DFT results

compound	space group	case	theory	remark	binding energy E<sub>b</sub> (positive values indicate an attractive interaction) [eV]
Cu	Fm-3m	substitutional Ti-Cl pair (both on Cu sites), separated by 4.58 Å, their lattice sites by 4.37 Å, 2 host atoms adjacent to both, 108-site supercell	PBEsol on rescaled r²SCAN geometries	the same calculation in r2SCAN missed its lab check on indium's pairs in Cu and Ag	0.054